Compound, System, Method, Remark, Result
the reaction Ru(C6H6)(chd)* → Ru(cyclo[CCHCHCHCHCH])(chd)* + H* on Ru(10-15) precovered with 5.9 CO per nm², "1.69 nm² cell, chd: 1,3-cyclohexadiene", harmonic transition-state theory on optB88-vdW//rev-vdW-DF2, "the same calculation in rev-vdW-DF2 missed its lab check on clean surfaces' barriers; an adsorbate's ring lies on the surface, and has nearly left its metal; may be too fast, as any rise to the separated fragments isn't counted", log10 of the forward rate constant in s⁻¹ at 200 °C 7.3; log10 of the forward rate constant in s⁻¹ at 300 °C 8.4; log10 of the forward rate constant in s⁻¹ at 400 °C 9.1
the reaction HCOOH* → CHOH* + O* on Rh(111) precovered with 3.0 CH2CHCH2 per nm², 1.01 nm² cell, harmonic transition-state theory on r2SCAN+rVV10//rev-vdW-DF2, the same calculation in rev-vdW-DF2 missed its lab check on clean surfaces' barriers; the slab's lower magnetic state isn't used, log10 of the forward rate constant in s⁻¹ at 200 °C 2.5; log10 of the forward rate constant in s⁻¹ at 300 °C 4.1; log10 of the forward rate constant in s⁻¹ at 400 °C 5.3
"SiIN(C(CH3)(NCH3))(CH3)* → Me-amd* + SiI* step on NiSi(010) (Ni/Si termination, axes b < a < c)", "Me-amd: N,N'-dimethylacetamidinate", harmonic transition-state theory on rev-vdW-DF2, "this method missed its lab check on barriers; the barrier may be too low, as DFT didn't follow the whole path", log10 of the forward rate constant in s⁻¹ at 200 °C 10.7; log10 of the forward rate constant in s⁻¹ at 300 °C 11.0; log10 of the forward rate constant in s⁻¹ at 400 °C 11.1; log10 of the backward rate constant in site⁻¹ s⁻¹ at 300 °C and unit coverages 5.8
reaction TiCpCl3* + H* → TiCl3* + CpH* on Si/Ti-terminated C54-TiSi2(131) (axes a < b < c), -, harmonic transition-state theory on r2SCAN+rVV10//rev-vdW-DF2, "the same calculation in rev-vdW-DF2 missed its lab check on barriers; the saddle is only one stage's, and another may be higher; DFT didn't follow the whole path", base-10 logarithm of the per-site forward rate constant in s⁻¹ at 200 °C and unit coverages -4.7; base-10 logarithm of the per-site forward rate constant in s⁻¹ at 300 °C and unit coverages -1.7; base-10 logarithm of the per-site forward rate constant in s⁻¹ at 400 °C and unit coverages 0.4; log10 of the backward rate constant in site⁻¹ s⁻¹ at 300 °C and unit coverages -8.0
reaction Hf(N(CH3)2)3(NH2)* + H* → Hf(N(CH3)2)2(NH2)* + HN(CH3)2* on Hf/N-terminated HfN(100), -, harmonic transition-state theory on RPBE//rev-vdW-DF2, a much lower path may exist, base-10 logarithm of the per-site forward rate constant in s⁻¹ at 200 °C and unit coverages -12.5; base-10 logarithm of the per-site forward rate constant in s⁻¹ at 300 °C and unit coverages -8.0; base-10 logarithm of the per-site forward rate constant in s⁻¹ at 400 °C and unit coverages -4.8; log10 of the backward rate constant in site⁻¹ s⁻¹ at 300 °C and unit coverages 4.1
"surface reaction of adsorbed SiH4 with adsorbed Br, giving adsorbed SiH3 and HBr, on Si-terminated tetragonal MoSi2(112) carrying 6.5 pre-adsorbed Br per nm²", 1.24 nm² surface supercell, harmonic transition-state theory on rev-vdW-DF2, "this method missed its lab check on clean surfaces' barriers; the surface itself rearranges; the layer has a lower arrangement that the search missed; the layer rearranges into a higher form than its reference, and a lower one may exist", base-10 logarithm of the per-site forward rate constant in s⁻¹ at 200 °C and unit coverages -9.0; base-10 logarithm of the per-site forward rate constant in s⁻¹ at 300 °C and unit coverages -5.3; base-10 logarithm of the per-site forward rate constant in s⁻¹ at 400 °C and unit coverages -2.7
the reaction AlCpCl* → Al(Cp)* + Cl* on Al/Cu-terminated η2-CuAl(001) (axes b < c < a), -, harmonic transition-state theory on rev-vdW-DF2, this method missed its lab check on barriers, log10 of the forward rate constant in s⁻¹ at 200 °C 9.8; log10 of the forward rate constant in s⁻¹ at 300 °C 10.3; log10 of the forward rate constant in s⁻¹ at 400 °C 10.6; log10 of the backward rate constant in site⁻¹ s⁻¹ at 300 °C and unit coverages 10.4
reaction Mo(CH2CHCH2)Cp(CO)2* → Mo(CH2CHCH2)Cp(CO)* + CO* on Mo(321) precovered with 6.6 CO per nm², 1.67 nm² surface supercell, harmonic transition-state theory on rev-vdW-DF2, "this method missed its lab check on clean surfaces' barriers; an adsorbate's ring lies on the surface, and has nearly left its metal; the saddle has no imaginary mode on a rigid slab; the saddle is mainly another motion than the bond's breaking; may be too fast, as any rise to the separated fragments isn't counted", log10 of the forward rate constant in s⁻¹ at 200 °C 10.1; log10 of the forward rate constant in s⁻¹ at 300 °C 10.6; log10 of the forward rate constant in s⁻¹ at 400 °C 10.9